Within r2SCAN-D4/SMD//B3LYP-D4, the aqueous cleavage of the B-N bond of B(OH)2-NHBH2 (a cluster model of boron nitride) by HF with H3O⁺ (3 further explicit waters, etchant at 1 mol/L, its parts already together, associative path) (remark: this method missed its lab check; in ωB97M-V/SMD it lies below a neighboring minimum, so is no barrier from that side) is found to have a Gibbs energy of the second transition state relative to the separated reactants (H transfer, 25 °C) of 25.7 kJ/mol.
O-vacancy defect near the interface between Si4O5N2 and Si(001) (2.7 Å into the amorphous Si4O5N2 from interface 2, at a site bonded to 2 Si, Fermi level at the VBM of Si, against O2 molecules) was studied in HISS (remark: one site in one model; not checked against measurements), where its formation energy (charge +1) equals 6.64 eV and its formation energy (charge 0) equals 6.37 eV.
Within scalar-relativistic LDA, the phosphorus–chlorine neutral-atom pair in isolation (lowest electronic state found, relative to the separate atoms) (remark: not checked against measurements) is found to have an interaction energy (1 Å apart) of 70.39 eV, an interaction energy (1.1 Å apart) of 43.61 eV, an interaction energy (1.2 Å apart) of 25.52 eV, an interaction energy (1.3 Å apart) of 13.76 eV, an interaction energy (1.4 Å apart) of 6.277 eV and an interaction energy (1.5 Å apart) of 1.608 eV.
cubic cobalt disilicide (Fm-3m, cubic) (fluorite-type structure, in uniaxial strain normal to (100), lateral lattice held) was studied in DFT-r2SCAN (remark: run without spin, though a magnetic state lies lower at the highest stress), where its true tensile stress (at 1.2% tensile strain) equals 3.04 GPa, its true tensile stress (at 3% tensile strain) equals 7.15 GPa, its true tensile stress (at 6% tensile strain) equals 13.0 GPa, its true tensile stress (at 9% tensile strain) equals 17.7 GPa, its true tensile stress (at 12% tensile strain) equals 21.5 GPa and its true tensile stress (at 15% tensile strain) equals 24.5 GPa.
Within HSE06 on r2SCAN geometries, an O atom (bonded to 2 In and 2 Ga; 3.30 Å from the defect) at an O vacancy holding one H (charge +1; as H on metal; the missing O was bonded to 2 In and 1 Ga; nearest metals Ga at 1.9 Å, In at 2.2 Å, In at 2.4 Å, Ga at 3.0 Å and Ga at 3.4 Å) in a-InGaO (In:Ga = 1:2) (remark: such values missed their lab check; a learned potential made the glass) is found to have a quadrupole coupling C_Q of ¹⁷O of 2.40 MHz.
Within HSE06 + one-dimensional multiphonon theory, Ta on Hf's site in monoclinic HfO2 (P21/c) (net spin 1 μB at charge 0 and 2 μB at charge -1) (remark: such values missed their lab check badly, and real capture can be far faster) is found to have a direct multiphonon capture cross-section at 300 K (electron capture at charge 0) of 3.1e-15 cm², a direct multiphonon capture cross-section at 150 K (electron capture at charge 0) of 4.5e-15 cm², a direct multiphonon capture cross-section at 450 K (electron capture at charge 0) of 2.4e-15 cm², a direct multiphonon capture coefficient at 300 K (electron capture at charge 0) of 2.9e-08 cm³/s and an activation energy of the capture cross-section near 300 K (electron capture at charge 0) of -0.02 eV.
Within transition-state theory on r2SCAN+rVV10, the reaction GeH3Cl(g) → GeH3* + Cl* (dissociative adsorption) at the two atoms of one dimer (bare Si and bare Si) on otherwise chlorine-terminated Si(001)-2×1 surface (2.36 nm² cell) (remark: this method missed its lab check on barriers) is found to have a log10 of the rate of crossing the barrier in s⁻¹ (from the gas at 1 Torr, per free site, 1000 °C) of 4.5, a log10 of the rate constant of crossing the barrier in s⁻¹ (from the adsorbed state, 400 °C) of 11.5, a log10 of the rate constant of crossing the barrier in s⁻¹ (from the adsorbed state, 600 °C) of 11.8, a log10 of the rate constant of crossing the barrier in s⁻¹ (from the adsorbed state, 800 °C) of 12.0 and a log10 of the rate constant of crossing the barrier in s⁻¹ (from the adsorbed state, 1000 °C) of 12.1.
the reaction 2 CoCp(CO)2(g) + 5 Al(CH3)3(g) + 15/2 H2(g) → Co2Al5(s) + 2 CH3CHCH2(g) + 2 C2H4(g) + 4 CO(g) + 10 CH3(g) + 5 CH4(g) was studied in ωB97M(2) with measured sublimation enthalpies and rev-vdW-DF2's formation energy of the solid (remark: the same calculation in ωB97M-V missed its lab check), where its reaction enthalpy at 298 K equals 16.11 eV.
Within RPBE//rev-vdW-DF2, the reaction Rh(CH3C(CH2)CH3)(PF3)2* → Rh(PF3)2* + CH3C(CH2)CH3* on Al/Rh-terminated RhAl(110) (remark: this method puts whole depositions too far uphill; a bond is so stretched that an adsorbate may be little more than its pieces) is found to have a reaction energy (each species adsorbed separately) of -0.46 eV.
Within DFT-HSE06, B at an interstitial site in orthorhombic GeAsSe (Pnna, orthorhombic) (remark: the guest may have taken a host atom's site) is found to have a distance from the B atom to its nearest neighbour, Se (charge +1) of 2.05 Å.
Within HSE06 on r2SCAN+rVV10 geometries, TiO2:Gd,F (rutile, 1 Gd_Ti + 1 F_O in 8 f.u.) (lowest arrangement found, stress-free, space group P1) (remark: not checked against measurements; 4f levels left out) is found to have a computed band gap of 3.81 eV.
Within harmonic transition-state theory on r2SCAN+rVV10//rev-vdW-DF2, the elementary step NH3* + O* → NH2* + OH* on Co/Si-terminated CoSi(100) (remark: the same calculation in rev-vdW-DF2 missed its lab check on barriers; the energy of spin polarization is rev-vdW-DF2's; the slab's lower magnetic state isn't used) is found to have a log10 of the backward rate constant in s⁻¹ (300 °C, per site at unit coverages) of 4.3.
Within DFT-PBEsol, the band of the C-H stretch of CH bonded to two C and Hf (5 modes per cell) at the reacting site after the step N-H* + HfCp(NMe2)3 → N-Hf(C5H5)(NMe2)2* + HNMe2 on (0001) surface of β-Si3N4 bearing 6.0 NH2 and 6.0 NH per square nanometer (1.5 nm² cell) (remark: the product may have lower forms) is found to have a mean length of the stretching bonds of 1.092 Å.
Within HSE06 on r2SCAN geometries, the single Shockley stacking fault (3,1) on (0001) in SiC (P63mc) (4H polytype, Zhdanov numbers counted towards the Si face, under 3% compressive strain along the plane's normal, counting the work against that constant stress, repeated every 49 Å) (remark: not checked against measurements; a shift away from the gap comes only from the repetition) is found to have a computed band gap narrowing of 0.282 eV, a valence band edge relative to the perfect crystal's of -0.008 eV and a conduction band edge relative to the perfect crystal's of -0.290 eV.
the elementary step CH3C(O)CHC(CH2)O* + * → CH3C(O)CHCCH2* + O* on Mo(321) was studied in r2SCAN+rVV10//rev-vdW-DF2 (remark: not checked against measurements), where its reaction energy (each species adsorbed separately) equals -1.29 eV.
the surface dissociation step CH3NCH2* + * → CH3NCH* + H* on Al/Co-terminated CoAl(110) was studied in harmonic transition-state theory on RPBE//rev-vdW-DF2, where its log10 of the backward rate constant in s⁻¹ (300 °C, per site at unit coverages) equals 7.1 and its log10 of the reaction probability per collision from the gas (300 °C) equals 0.0.